At the DFT (r2SCAN) level, trigonal Na3CaSi8 (space group P-3m1, No. 164) shows a polarised reflectance contrast ΔR at 633 nm of 12 points and a redness minus yellowness (a* − b*) of 6.0.
According to r2SCAN+rVV10, orthorhombic Rb3Cu5Se5 (space group C2221, No. 20) (wavelength: 633, thickness: 10) has a polarised reflectance contrast ΔR at 633 nm of 6 points.
At the DFT (r2SCAN) level, cubic SrVO3 shows a polarised reflectance contrast ΔR at 633 nm of 0 points, an avg. imaginary dielectric constant from band-to-band transitions (800–2500 nm) of 0.1, a mean absorption cross section per unit volume of a small sphere in water at wavelengths from 700 to 1350 nm of 21.7 μm² per μm³ and a mean absorption cross section per unit volume of a small sphere in water at wavelengths from 400 to 700 nm of 3.0 μm² per μm³.
According to r2SCAN+rVV10, rhombohedral NaSc3S4 (space group R-3m, No. 166) has a polarised reflectance contrast ΔR at 633 nm of 50 points.
According to DFT (r2SCAN), rhombohedral CaInO2 (space group R-3m, No. 166) has a polarised reflectance contrast ΔR at 633 nm of 17 points and a redness minus yellowness (a* − b*) of 6.0.
At the DFT (r2SCAN) level, cubic LiY3S4 (space group Pm-3m, No. 221) shows a polarised reflectance contrast ΔR at 633 nm of 0 points, an avg. imaginary dielectric constant from band-to-band transitions (800–2500 nm) of 0.5, a mean absorption cross section per unit volume of a small sphere in water at wavelengths from 700 to 1350 nm of 26.0 μm² per μm³ and a mean absorption cross section per unit volume of a small sphere in water at wavelengths from 400 to 700 nm of 24.4 μm² per μm³.
At the r2SCAN+rVV10 level, orthorhombic Sc3Se4 (space group Cmmm, No. 65) shows a polarised reflectance contrast ΔR at 633 nm of 9 points.
According to DFT (r2SCAN), SiAs2Se4 (space group Pccm) has a polarised reflectance contrast ΔR at 633 nm of 64 points.
At the DFT (r2SCAN) level, orthorhombic CsRb8AuO (space group Cmcm, No. 63) (wavelength: 633, thickness: 10) shows a polarised reflectance contrast ΔR at 633 nm of 21 points, a mean absorption cross section per unit volume of a small sphere in water at wavelengths from 400 to 700 nm of 19.4 μm² per μm³, a mean absorption cross section per unit volume of a small sphere in water at wavelengths from 700 to 1350 nm of 49.9 μm² per μm³ and an avg. imaginary dielectric constant from band-to-band transitions (800–2500 nm) of 6.5.
According to DFT (r2SCAN), orthorhombic LaNb2O6 (space group Pmma, No. 51) has a polarised reflectance contrast ΔR at 633 nm of 6 points.
At the DFT (r2SCAN) level, orthorhombic Sr5La2Bi2MgAlO9 (space group Cmmm, No. 65) shows a polarised reflectance contrast ΔR at 633 nm of 31 points, an avg. imaginary dielectric constant from band-to-band transitions (800–2500 nm) of 0.8, a mean absorption cross section per unit volume of a small sphere in water at wavelengths from 700 to 1350 nm of 33.6 μm² per μm³ and a mean absorption cross section per unit volume of a small sphere in water at wavelengths from 400 to 700 nm of 4.2 μm² per μm³.
At the r2SCAN+rVV10 level, ScZrN2 (space group R-3m) shows a polarised reflectance contrast ΔR at 633 nm of 13 points.
At the DFT (r2SCAN) level, tetragonal La9Cu4Pd5O18 (space group P4/mmm, No. 123) shows a polarised reflectance contrast ΔR at 633 nm of 13 points, an avg. imaginary dielectric constant from band-to-band transitions (800–2500 nm) of 1.5, a mean absorption cross section per unit volume of a small sphere in water at wavelengths from 700 to 1350 nm of 23.4 μm² per μm³ and a mean absorption cross section per unit volume of a small sphere in water at wavelengths from 400 to 700 nm of 15.5 μm² per μm³.
According to DFT (r2SCAN), orthorhombic MgHf2N3 (space group Immm, No. 71) has a polarised reflectance contrast ΔR at 633 nm of 82 points, an avg. imaginary dielectric constant from band-to-band transitions (800–2500 nm) of 0.5, a mean absorption cross section per unit volume of a small sphere in water at wavelengths from 700 to 1350 nm of 20.3 μm² per μm³ and a mean absorption cross section per unit volume of a small sphere in water at wavelengths from 400 to 700 nm of 21.2 μm² per μm³.
At the DFT (r2SCAN) level, orthorhombic CaNbO3 shows a polarised reflectance contrast ΔR at 633 nm of 35 points, an avg. imaginary dielectric constant from band-to-band transitions (800–2500 nm) of 1.9, a mean absorption cross section per unit volume of a small sphere in water at wavelengths from 700 to 1350 nm of 44.4 μm² per μm³ and a mean absorption cross section per unit volume of a small sphere in water at wavelengths from 400 to 700 nm of 6.9 μm² per μm³.
According to r2SCAN+rVV10, cubic InTe (space group Fm-3m, No. 225) has a polarised reflectance contrast ΔR at 633 nm of 0 points.